Calculated properties

Task: estimate the DFT (LDA) result for a (110)-oriented surface of tetragonal Sc₅Ru₄In (P4/mmm, #123) (4.5 Å thick) (remark: doubtful).
Answer: density of states within about 0.2 eV of the Fermi level 0.770 states/eV per atom

Q: What does r²SCAN+SOC give for a neutral missing In atom (VIn) (site 1 of 2) in orthorhombic In₂NAs (Pmc2₁, #26) (supercell size: 32 atoms)?
A: The density of states within about 0.4 eV of the Fermi level is 0.295 states/eV per atom.

Task: estimate the DFT-HSE06 result for trigonal RbGaPH (P3m1, #156).
Answer: theoretical widest gap near the Fermi level 2.569 eV and theoretical gap between filled and empty levels 2.569 eV

Q: What does DFT-PBEsol give for Cd substituting for Pb (site 1 of 4) in Pb4Sn3S6Se (Cm) (1 in 12)?
A: The substitution energy is 0.20 eV.

Q: What does BLYP+D3 give for a (112̄0)-oriented surface of rhombohedral Na₃LuCl₆ (R3̄, #148) (14.0 Å thick) (remark: doubtful: it includes the strain energy of another functional's geometry)?
A: The surface energy is 0.43 J/m2.

Q: What does DFT-PBEsol give for a (110)-oriented film of Nb₄W₃Mo₄ (around 9 Å in thickness, indices relative to the ordered structure's axes, outermost W exchanged for Ta)?
A: The mean distance to the nearest neighbour is 2.663 Å, the height between the outermost atoms is 8.130 Å and the distance from a replaced site to the nearest atom of the rest of the film is 2.736 Å.

Task: estimate the rVV10 result for MnAs2F12 (P-1).
Answer: net magnetic moment 0.33 μB/atom

Task: estimate the DFT-r2SCAN result for B substituting for N (BN) (next to 6 Ta) in trigonal Ta₂NbCN₂ (P3m1, #156) (sublattice concentration 1/8).
Answer: substitution energy 3.64 eV

Task: estimate the DFT-r2SCAN result for triclinic RhSi₃As₂ (P1, #1).
Answer: lattice constant a 5.245 Å, lattice constant b 5.694 Å and lattice constant c 7.748 Å

Task: estimate the N12-SX result for As substituting for O (AsO) (site 7 of 7) in monoclinic Zn₃Mo₂O₉ (P2₁/m, #11) (sublattice concentration 1/18).
Answer: theoretical widest gap near the Fermi level 1.559 eV, theoretical gap between filled and empty levels 1.559 eV, net spin moment of the cell 1 μB and largest spin moment on one atom 0.358 μB

Q: What does DFT-r2SCAN give for tetragonal Ru₄Co₄Cu₈Al₁₅Cd (I4mm, #107)?
A: The lattice constant a is 5.947 Å and the lattice constant c is 23.29 Å.

Task: estimate the HSE12s result for ZrNbVGe6 (P2).
Answer: density of states within about 0.4 eV of the Fermi level 0.263 states/eV per atom and energy of mixing from Zr2VGe6 and Nb2VGe6 in the C222 structure -4.742 meV/atom

Task: estimate the HISS result for IrPTe (P213).
Answer: mean electron effective mass 0.56 m_e

Task: estimate the HSE12s result for a (110)-oriented film of V₂Mo (thickness ≈ 11 Å).
Answer: theoretical band gap 0.00 eV

Q: What does DFT-r2SCAN give for a (110)-oriented surface of tetragonal Nb₄VMn₅ (P4/mmm, #123) (6.3 Å thick) (remark: doubtful)?
A: The density of states within about 0.2 eV of the Fermi level is 0.695 states/eV per atom, the spin polarisation near the Fermi level is -11.86 % and the largest spin moment on one atom is 3.199 μB.

Q: What does MACE-MPA-0 (machine-learned potential) give for B substituting for Se (BSe) (site 2 of 2) in orthorhombic ordered ScSe₀.₇₅S₀.₂₅ (Cmmm, #65) (sublattice concentration 1/12)?
A: The substitution energy is 1.24 eV.

Task: estimate the DFT-r2SCAN result for Sn2Ge3STe4 (Cm).
Answer: lattice constant a 7.719 Å, lattice constant b 20.84 Å, lattice constant c 4.561 Å, density 5.540 g/cm³, mean distance to the nearest neighbour 2.698 Å and β of the conventional cell 125.4 °

Task: estimate the DFT-PBEsol result for As substituting for P in Hf4FeP (P4/mcc) (1 in 4).
Answer: substitution energy 0.57 eV

Q: What does DFT (LDA) give for cubic ordered Ni₂Sn₀.₅Si₀.₅O₄ (F4̄3m, #216)?
A: The net magnetic moment is 0.57 μB/atom.

Q: What does LC-ωPBE give for a neutral Y interstitial (Yᵢ) in tetragonal Y₆ZnGeN₈ (P4̄2m, #111) (supercell size: 32 atoms) (remark: doubtful)?
A: The theoretical widest gap near the Fermi level is 3.693 eV and the net spin moment of the cell is 3 μB.

Q: What does DFT-PBEsol give for hexagonal Hf₄AuGaN₂ (P6̄m2, #187)?
A: The bulk modulus is 179 GPa.

Task: estimate the DFT-PBEsol result for N substituting for O (NO) (next to 1 Si) in tetragonal ordered Sn₀.₂₅Ge₀.₂₅Si₀.₅O₂ (P4̄, #81) (sublattice concentration 1/16).
Answer: net spin moment of the cell 1 μB and largest spin moment on one atom 0.601 μB

Q: What does LDA+SOC give for trigonal NbV₂S₆ (P3̄1m, #162)?
A: The density of states within about 0.4 eV of the Fermi level is 0.710 states/eV per atom, the largest spin moment on one atom is 0.418 μB and the largest orbital moment on one atom, in size is 0.006 μB.

Task: estimate the r²SCAN+SOC result for Cu substituting for Ir (14-fold site) in RuIr2NiAl4 (P4mm) (1 in 8).
Answer: substitution energy 1.76 eV